The reaction Si(SiH3)4(g) → Si(SiH3)3* + SiH3* (dissociative adsorption; Si(SiH3)3 goes to the Ge adatom and SiH3 to the Ge rest atom) at an adatom and the nearest rest atom (bare Ge and bare Ge) on clean Ge(111)-2×2 with adatoms (1.66 nm² cell) was studied in rev-vdW-DF2//r2SCAN+rVV10 (remark: r2SCAN+rVV10 missed its lab check on barriers), where its activation energy from the adsorbed state equals 0.64 eV, its ETS relative to separated reactants equals 0.08 eV, its energy barrier of the reverse step equals 1.36 eV and its effective energy barrier (largest climb from any state to any later state on the path) equals 0.64 eV.
Within HSE06 (partly with r2SCAN force constants) + T-matrix and Boltzmann transport, Mn on Zn's site in wurtzite ZnO (space group P63mc) (charge +1, 4 unpaired electrons, no free-carrier scattering, 1e20 defects/cm³, 300 K, relaxation-time approximation) (remark: the same calculation in r2SCAN missed its lab check on dopants that give free carriers; the defect's scattering is probably a little low; leaves out scattering by the defect's spin or reorientation; from a small supercell, whose images affect the defect strongly) is found to have a cut-off frequency below which phonon modes account for 50% of the lattice heat conduction of 1.9 THz and a MFP below which phonons contribute 50% of the lattice thermal conductivity of 120 nm.
SiMe3(NHSiMe3) adsorbed on bare Al(111) (not dissociated, surface concentration 0.91E14 cm-2) was studied in r2SCAN+rVV10 (remark: this method missed its lab check), where its adsorption energy, defined as E(adsorbate/surface) − E(surface) − E(free adsorbate) equals -0.53 eV.
aqueous-phase scission of the molybdenum–oxygen bond in MoO2(OH)-OMoO2OH (a molecular model for MoO3) by HBr (microsolvated by 3 additional H2O, c(preassociated etchant) = 1 mol/L, entering ligand first adds to the metal center) was studied in LC-ωPBE-D3(BJ)/SMD//B3LYP-D4 (remark: this method missed its lab check; the vibrations don't confirm a saddle; includes the metal's uptake of water; the metal may hold too few waters; forms with a further bridge, which can be much lower, were left out), where its Gibbs free energy of TS2 (Mo–O bond cleavage) relative to the separated reactants at 25 °C equals 38.5 kJ mol⁻¹.
Within DFT (r2SCAN), an In atom (bonded to 6 O; 2.25 Å from the defect) at an O vacancy with two H 4.1 and 4.2 Å away (charge 0; as two H on metals; the missing O was bonded to 4 In; the metals nearest to the vacant site are In at 2.3 Å, In at 2.6 Å, In at 2.6 Å, In at 2.8 Å and Zn at 3.0 Å) in amorphous In-Zn-O with In:Zn = 1:2 (remark: not checked against measurements; a learned potential made the glass; with the core hole its sign may differ) is found to have an initial-state indium 1s core-electron binding energy minus its mean value in the film without defects of -0.22 eV and an initial-state In 1s core-level binding energy shift relative to the same atom in the defect-free structure of -0.48 eV.
Interstitial Mo in Ta2N (space group P-31m) was studied in PBEsol on r2SCAN geometries (remark: not checked against measurements), where its solution energy of Mo relative to bulk Mo equals 7.22 eV.
An O atom (bonded to 2 In and 1 Zn; 3.43 Å from the defect) at an O vacancy holding two H (charge +2; as one H on metal and a hydroxyl; the missing O was bonded to 1 In and 2 Ga; nearest metals Ga at 1.9 Å, Ga at 2.2 Å, In at 2.8 Å, In at 3.4 Å and In at 3.5 Å) in amorphous In-Ga-Zn-O (In:Ga:Zn = 3:1:1) was studied in HSE06 on r2SCAN geometries (remark: such values missed their lab check; a learned potential made the glass), where its ¹⁷O quadrupole coupling C_Q (eQV_zz/h) equals 5.30 MHz.
An O atom (bonded to 3 In and 1 Zn; 3.17 Å from the defect) at interstitial H (charge -1; as a hydroxyl; nearest metals Zn at 2.6 Å, In at 2.6 Å, Ga at 2.6 Å, Zn at 2.6 Å and Ga at 2.7 Å) in amorphous In-Ga-Zn oxide (In:Ga:Zn = 5:1:3) was studied in HSE06 on r2SCAN geometries (remark: such values missed their lab check; a learned potential made the glass; it may ionize in a larger cell; metals trap two of the electrons, and in HSE06 such forms are almost never as stable as charge +1; includes a lasting rearrangement of the glass), where its ¹⁷O quadrupole coupling C_Q (eQV_zz/h) equals 2.42 MHz.
A Sc-for-Al substitution complexed with a Zr-for-Al substitution in AlN (charge 0, spin 1/2, about C1 symmetry, nucleus: Al with 4 N at 1.86 to 1.91 Å, 3.08 Å from the atom with the most spin) was studied in r2SCAN on HSE06 geometries, where its ²⁷Al CQ equals 3.36 MHz and its ∫(ρ↑ − ρ↓) dV over the atom's Voronoi cell equals 0.071 electrons.
The reaction Hf* + 4 F* + 2 NH3(g) → Hf vacancy + HfF4(NH3)2(g) at a top Hf atom (originally bonded to 6 F) on amorphous-phase HfOF2 (1.39 nm^2 surface supercell) was studied in rev-vdW-DF2//r2SCAN+rVV10 (remark: not checked against measurements; one site of one small amorphous model), where its net reaction energy per atom removed equals 0.48 eV.
An O atom (bonded to C; one of 5 alike) of intact adsorbed Mo(CO)6 on bare Cu2O(111) (coverage 0.81 per nm²) was studied in r2SCAN+rVV10 (remark: another termination may be more stable; the surface is metastable, as it has a lower form; partly dissociated, with a bond stretched by over 18%; includes a rearrangement of the slab; a bond of the surface opens), where its oxygen–carbon bond length equals 1.14 Å and its height z (z = 0 at the top heavy atom of the adsorbate-free surface) equals 2.0 Å.
Within r2SCAN+rVV10, a shorted capacitor of wurtzite Al0.86B0.14N (0001) between Cu(111) electrodes (8 cation planes thick, ordered alloy with zigzag chains of the rarer cation, fcc Cu strained to fit the film, abrupt single-domain model) (remark: not checked against measurements; the electrode is strained by up to 6.1%) is found to have a zero-field out-of-plane polarisation of the structure at the film centre, referenced to the layered hexagonal structure of 136.4 μC cm⁻², a D-field in the middle of the film of 134.9 μC cm⁻² and an out-of-plane strain εzz in the middle of the film (vs. bulk at the same in-plane lattice constants) of 0.0 %.
the aqueous-phase reaction of OH⁻ with SiF3-SiH2SiH3 (Si cluster model) that breaks the Si-Si bond (3 extra explicit H2O, [etchant] = 1 M, associative pathway) was studied in DLPNO-CCSD(T)/CBS//B3LYP-D4 plus ωB97M-V/SMD solvation (remark: this method missed its lab check; the change with temperature is unreliable), where its log10 of the Eyring rate constant per bond (s⁻¹) at 80 °C and 1 M etchant equals 3.4.
Within RPBE, W diffusion along the (11-21)[1-100] symmetric tilt grain boundary in hcp Ru (remark: the same calculation in r2SCAN missed its lab check) is found to have a ΔE_seg (reference: most stable solute site in bulk Ru, negative = segregation favored) of -0.15 eV.
N at the Σ17 (410)[001] symmetric tilt grain boundary in fcc Cu (most stable site, one solute atom per 0.79 nm²) was studied in DFT (r2SCAN), where its shortest N-Cu distance from the solute equals 1.92 Å, its Q_Bader(N solute) equals -1.26 e and its Voronoi polyhedral volume of the N solute atom equals 8.0 Å^3.
Within DFT (r2SCAN), an O dangling bond (backed by one Si) near the interface of SiO2 on the polar faces of 4H-SiC (3.3 Å into the amorphous SiO2 from interface 1, the Si face, (0001), of 4H-SiC against SiO2, total charge +1, reaction: among the atoms of O-H + H on an anion, a step that breaks Si-C, O-H and O-H and forms C-H and O-H) (remark: one path at one site in one model; an end point may not be fully relaxed; the path dips below its end; the same calculation in HSE06 missed its lab check) is found to have a reaction energy of -1.07 eV.
A freestanding 1.05 nm (10-11) film of Re (space group P6_3/mmc, No. 194) (atomic layers: 10, termination: Re (both surfaces), as-cut outer layer spacing: 0.35 Å) was studied in DFT (r2SCAN) (remark: not checked against measurements), where its energy per atom relative to the bulk crystal at 0 K equals 0.615 eV per atom and its excess energy per unit nominal surface area at 0 K equals 3.53 J m⁻².
*CH3N(CH2)CH2 → *CH3N(CH)CH2 + *H on NiAl(100) (Al-terminated) was studied in harmonic transition-state theory on RPBE//rev-vdW-DF2, where its 200 °C forward rate constant, log10(k/s⁻¹) equals 4.5, its 300 °C forward rate constant, log10(k/s⁻¹) equals 6.2, its 400 °C forward rate constant, log10(k/s⁻¹) equals 7.4 and its log₁₀(k_−1/s⁻¹), reverse step, per site with θ = 1 for each reacting adsorbate, T = 300 °C equals 5.2.
Within LAK on r2SCAN+rVV10 geometries, 2H-phase WSe2 (P63/mmc) with 6.25% substitution of Te for Se (dopant density 2.0×10²¹ cm⁻³) (periodically doped bulk layered solid, neutral dopants, cell held at the pristine r2SCAN+rVV10 size and shape, no spin-orbit interaction) (remark: not checked against measurements) is found to have an energy of the conduction-band valley on the K→H line at 0.25 of its length relative to the CB minimum, undoped host of 0.263 eV, a doped-minus-undoped energy of the conduction valley at 0.25 of the way from K to H relative to the conduction band edge of 0.079 eV, an energy separation of the K valence valley below the VBM in the pristine host of 0.223 eV and a change on doping in the depth of the valence valley at K below the valence band edge of -0.029 eV.
the product complex of the gas-phase reaction Ru(EtCp)(dmpd) + SiH(NH2)3 → RuH(EtCp) + Si(NH2)3(CH(C(CH2)(CH3))2) (singlet; second reactant: a molecular model of a hydride on nitride; surface modeled: silicon nitride; dmpd: 2,4-dimethylpentadienyl) was studied in ωB97X-D3(BJ), where its Ru-C bond length (bond that breaks during the reaction) equals 2.15 Å, its Ru-C MBO (bond broken on reaction) equals 2.60, its Si-H bond length (bond that breaks during the reaction) equals 4.67 Å, its Si-H MBO (bond broken on reaction) equals 0.00, its d(Ru–H) for the bond formed by the reaction equals 1.57 Å and its Ru-H MBO (bond formed on reaction) equals 0.79.
Within r2SCAN+rVV10, an Al atom (in CH3Al; bonded to C, and to 3 Co of the surface) of reacted AlHMe2 (split into CH3Al (on Co), H (on Co) and CH3 (on Co)) on clean (0001) surface of cobalt (areal coverage of 1.19 per square nanometer) (remark: other products may be lower) is found to have an aluminum–carbon bond length of 1.94 Å, a d_min(Al_ads–Co_surf) of 2.40 Å, a largest Al(adsorbate)–Co(surface) bond distance of 2.43 Å and a height z (z = 0 at the top heavy atom of the adsorbate-free surface) of 1.9 Å.
Within DFT-PBEsol, the band of the symmetric C-H stretch of CH2 bonded to C and N (one mode per cell) at the reacting site after the step O-H* + (O)2Hf(NEtMe)2* → (O)3Hf(NEtMe)* + HNEtMe (earlier: Hf(NEtMe)4 binds at O-H and loses NEtMe as HNEtMe, then the grafted group loses NEtMe as HNEtMe to another O-H) on OH-terminated amorphous SiO2 (4.1 OH nm⁻²) (supercell cross-section 1.5 nm²) (remark: not checked against measurements; one small patch, and a learned potential made the glass; the product may have lower forms) is found to have a per-cell infrared absorption intensity for light polarized normal to the surface of 18 km/mol.
Within HSE06 on r2SCAN geometries, an In atom (bonded to 5 O; 2.59 Å from the defect) at interstitial H (charge -1; as a hydroxyl; nearest metals Zn at 2.5 Å, In at 2.6 Å, In at 2.8 Å, Zn at 2.8 Å and In at 3.5 Å) in amorphous In-Zn-O with In:Zn = 1:1 (remark: such values missed their lab check, which had only other elements; a learned potential made the glass; it may ionize in a larger cell; metals trap two of the electrons, and in HSE06 such forms are almost never as stable as charge +1; includes a lasting rearrangement of the glass; the sign means little, as η is near 1) is found to have a ¹¹⁵In quadrupole coupling C_Q (eQV_zz/h) of 214 MHz.
Within PBEsol + non-self-consistent spin-orbit coupling on rescaled r2SCAN geometries, a freestanding 1.75 nm (100) film of CoSi (space group P2_13, No. 198) (ordered adsorption of 5.2 F atoms per nm² on the upper surface of a film 32 atomic layers thick, both surfaces ending in Co/Si and cut 0.87 Å above the next Co/Si layer, current flow at 300 K along the in-plane <100> direction that conducts less) (remark: not checked against measurements; functionals differ widely on its moments) is found to have a ballistic electrical conductance per unit transverse length of 4.15 G₀/nm, a ballistic conductance per unit cross-sectional area of 0.183 ×10¹⁵ S/m², a per-area ballistic conductance ratio (G/A)/(G/A)_bulk of 2.47, a bulk-normalized conductivity (CRTA, same τ as bulk) of 1.74 and a ballistic conductance relative to the clean film along the same crystal direction of 0.946.
Within r2SCAN with semicore states, an O atom (bonded to 1 In, 1 Ga and 1 Zn at 1.81 to 2.20 Å) in amorphous In-Ga-Zn-O (In:Ga:Zn = 1:1:4) (melt-quench model no. 5, without defects) (remark: such values missed their lab check; a learned potential made the glass) is found to have a ¹⁷O quadrupole coupling C_Q (eQV_zz/h) of 4.11 MHz.
Within DFT-PBEsol, a perfect crystal of fluorite NiSi2 (tensile test along the (113) normal at 0 K with fixed in-plane lattice parameters and no shear, slip prevented by using the smallest cell, tension taken as positive) is found to have a normal traction at 18% strain of 24.0 GPa, a normal traction at 21% strain of 25.6 GPa, a normal traction at 22.5% strain of 26.1 GPa, a normal traction at 23.25% strain of 25.8 GPa, a normal traction at 24% strain of 25.2 GPa and a normal traction at 27% strain of 22.8 GPa.
Within HSE06 on r2SCAN geometries, a Ga atom (bonded to 4 O; 3.99 Å from the defect) at an O vacancy holding one H (charge -1; as H on metal; the missing O was bonded to 2 Ga and 1 Zn; nearest metals Ga at 1.6 Å, Ga at 1.6 Å, Zn at 2.3 Å, Ga at 2.9 Å and Ga at 3.1 Å) in amorphous Ga-Zn-O with Ga:Zn = 5:1 (remark: such values missed their lab check; a learned potential made the glass; metals trap two of the electrons) is found to have a nuclear quadrupole coupling constant C_Q of ⁷¹Ga of -16.1 MHz.
The band of the Si-H stretch of SiH bonded to B, C and two Si (one mode per cell) at the reacting site after the step BH3(g) → BH2* + H* (at the two atoms of one dimer (bare Si and bare C)) on clean 2×1-reconstructed Si(001) surface (supercell cross-section 2.4 nm²) was studied in r2SCAN+rVV10 (remark: not checked against measurements; the product may have lower forms), where its per-cell infrared absorption intensity for light polarized normal to the surface equals 12 km/mol.
Within HSE06 on r2SCAN geometries, wurtzite CdS (P63mc) with In on 6.25% of the Cd sites (1.2×10²¹ cm⁻³) (periodic array of neutral dopants, at the undoped r2SCAN+rVV10 lattice, no spin-orbit coupling) (remark: not checked against measurements; one dopant per cell can't show mixed charge states) is found to have a number of conduction electrons per impurity atom of 1.
Within RPBE, S diffusion along the Σ5 (001) twist grain boundary in fcc Rh (remark: the same calculation in r2SCAN missed its lab check) is found to have an activation energy for diffusion along [310] (including any defect formation energy) of 0.98 eV, an activation energy for diffusion along [-130] (including any defect formation energy) of 0.96 eV, an activation energy difference relative to bulk diffusion, along the easiest direction of -1.11 eV and an activation energy in the easiest direction minus the bulk value, plus the segregation energy of -2.33 eV.
The recoil ejection of HfBr2 from the surface of (-111) facet of monoclinic HfO2, bare before replacement of O by 2 Br at 5.3 nm⁻² (single trajectory, 12.2 eV kick to the whole HfBr2 group along the outward normal (3 Hf-Br and 1 Hf-O surface bonds, Hf 2.07 Å below the topmost atom), 1.31 nm² cell at 0 K, fragment taken as the kicked atoms with the ligands they carried, less any lost on the way) was studied in r2SCAN molecular dynamics (remark: may be off, as the trajectory didn't conserve energy well), where its vertical rise of the escaping fragment at 220.09 fs equals 3.51 Å, its vertical rise of the escaping fragment at 272.49 fs equals 4.01 Å and its vertical rise of the escaping fragment at 326.73 fs equals 4.50 Å.
Within rev-vdW-DF2, B at a subsurface interstitial site of the Ni/Si-terminated NiSi(010) surface (a, b, c labelled so that b < a < c, 1.7 B atoms per square nanometre, most stable site 2.15 to 4.3 Å beneath the surface) is found to have a ν_min(B) (lowest of 3 modes, fixed host) of 357 cm⁻¹, a B vibrational frequency (second highest of three modes, frozen lattice) of 486 cm⁻¹ and a highest of three vibrational eigenfrequencies with only the B atom free to move of 497 cm⁻¹.